SrMgAuSiGe (C2221) | PET-OMat-S (machine-learned potential) | average volume per atom: 21.5 Å³/atom
Ag2IrCuAl2 intermetallic (F222, orthorhombic) | PBEsol | lowest zone-center optical phonon frequency (negative if imaginary): 39.31 cm^-1